Compound	Case	Method	Remark	Result
amorphous Ga-Zn oxide (Ga:Zn = 1:2)	Zn atom (neighbours O at 1.94, 1.97, 1.99 and 2.02 Å; nearest metal Zn at 2.72 Å; 4.17 Å from the defect) at an O vacancy with one H 2.1 Å away (charge 0; as H on metal; the missing O was bonded to 1 Ga and 3 Zn; the metals nearest to the vacant site are Ga at 1.7 Å, Zn at 2.1 Å, Zn at 2.4 Å, Zn at 2.4 Å and Zn at 3.3 Å)	LAK on r²SCAN geometries	a learned potential made the glass; it may ionize in a larger cell; this form is never the stable one in HSE06	N_s↑ − N_s↓ in the atom's PAW sphere 0.006 electrons; α minus β p-electron population in the atom's PAW sphere 0.004 electrons; d-orbital spin population in the atom's PAW sphere 0.001 electrons
amorphous indium zinc oxide with an atomic In:Zn ratio of 1:2	O atom (neighbours Zn at 2.05 Å (which has 5 O), In at 2.18 Å (5 O), In at 2.25 Å (6 O), In at 2.31 Å (5 O); 3.13 Å from the defect) at an O vacancy with one H 2.0 Å away (charge 0; as H on metal; the missing O was bonded to 2 In and 2 Zn; the metals nearest to the vacant site are Zn at 1.9 Å, In at 2.0 Å, In at 2.2 Å, Zn at 3.0 Å and Zn at 3.3 Å)	DFT-r2SCAN	a learned potential made the glass; it may ionize in a larger cell; this form is never the stable one in HSE06	N_s↑ − N_s↓ in the atom's PAW sphere 0.004 electrons; α minus β p-electron population in the atom's PAW sphere 0.039 electrons
amorphous 2:1:2 indium-gallium-zinc oxide	O atom (neighbours Ga at 1.83 Å (which has 3 O), Zn at 1.96 Å (4 O), In at 2.12 Å (5 O); 3.17 Å from the defect) at an O vacancy holding one H (charge 0; as H on metal; the missing O was bonded to 2 Ga and 1 Zn; nearest metals Ga at 1.7 Å, Zn at 1.9 Å, Ga at 2.3 Å, Zn at 3.0 Å and In at 3.4 Å)	DFT-r2SCAN	a learned potential made the glass; it may ionize in a larger cell; this form is never the stable one in HSE06	N_s↑ − N_s↓ in the atom's PAW sphere 0.007 electrons; α minus β p-electron population in the atom's PAW sphere 0.041 electrons
non-crystalline InGaZnO₄	In atom (neighbours O at 2.06, 2.18, 2.20, 2.21, 2.27 and 2.32 Å; nearest metal Ga at 3.08 Å; 6.27 Å from the defect) at an O vacancy holding one H (charge 0; as H on metal; the missing O was bonded to 3 In and 1 Zn; nearest metals Zn at 1.8 Å, In at 2.2 Å, In at 2.4 Å, In at 2.4 Å and Ga at 3.7 Å)	LAK on r²SCAN geometries	a learned potential made the glass; it may ionize in a larger cell; this form is never the stable one in HSE06	N_s↑ − N_s↓ in the atom's PAW sphere 0.004 electrons; α minus β p-electron population in the atom's PAW sphere 0.002 electrons; d-orbital spin population in the atom's PAW sphere 0.001 electrons
amorphous 1:4:1 indium-gallium-zinc oxide	Ga atom (neighbours O at 1.87, 1.88, 2.00 and 2.17 Å; H at 1.68 Å; nearest metal Ga at 2.94 Å; 1.68 Å from the defect) at an O vacancy holding one H (charge 0; as H on metal; the missing O was bonded to 1 In, 1 Ga and 1 Zn; nearest metals In at 1.9 Å, Ga at 1.9 Å, Zn at 2.3 Å, Ga at 3.5 Å and Ga at 3.7 Å)	HSE06 on r²SCAN geometries	a learned potential made the glass; it may ionize in a larger cell; this form is never the stable one in HSE06	N_s↑ − N_s↓ in the atom's PAW sphere 0.025 electrons; α minus β p-electron population in the atom's PAW sphere 0.028 electrons; d-orbital spin population in the atom's PAW sphere 0.005 electrons
amorphous 1:2:1 indium-gallium-zinc oxide	O atom (neighbours Ga at 1.85 Å (which has 3 O), Ga at 1.91 Å (4 O), Ga at 2.04 Å (5 O); 2.05 Å from the defect) at an O vacancy with one H 2.0 Å away (charge 0; as H on metal; the missing O was bonded to 2 Ga and 1 Zn; the metals nearest to the vacant site are Ga at 1.6 Å, Zn at 2.1 Å, Ga at 2.3 Å, Ga at 3.1 Å and Zn at 3.1 Å)	DFT-r2SCAN	a learned potential made the glass; this form is never the stable one in HSE06	N_s↑ − N_s↓ in the atom's PAW sphere 0.004 electrons; α minus β p-electron population in the atom's PAW sphere 0.042 electrons
amorphous 1:1:4 indium-gallium-zinc oxide	Zn atom (neighbours O at 1.93, 1.96 and 2.01 Å; H at 1.75 Å; nearest metal Ga at 2.94 Å; 1.75 Å from the defect) at an O vacancy holding one H (charge 0; as H on metal; the missing O was bonded to 1 Ga and 2 Zn; nearest metals Ga at 1.9 Å, Zn at 2.0 Å, Zn at 2.3 Å, In at 2.8 Å and Zn at 3.5 Å)	HSE06 on r²SCAN geometries	a learned potential made the glass; it may ionize in a larger cell; this form is never the stable one in HSE06	N_s↑ − N_s↓ in the atom's PAW sphere 0.002 electrons; α minus β p-electron population in the atom's PAW sphere 0.002 electrons; d-orbital spin population in the atom's PAW sphere 0.002 electrons
amorphous gallium zinc oxide with an atomic Ga:Zn ratio of 1:5	H atom (neighbours Zn at 1.67 Å (which has 3 O), Zn at 1.69 Å (3 O); nearest O at 2.79 and 2.87 Å) at an O vacancy holding one H (charge 0; as H on metal; the missing O was bonded to 1 Ga and 2 Zn; nearest metals Ga at 1.8 Å, Zn at 1.9 Å, Zn at 1.9 Å, Zn at 3.2 Å and Zn at 3.3 Å)	DFT-r2SCAN	a learned potential made the glass; it may ionize in a larger cell; this form is never the stable one in HSE06	N_s↑ − N_s↓ in the atom's PAW sphere 0.034 electrons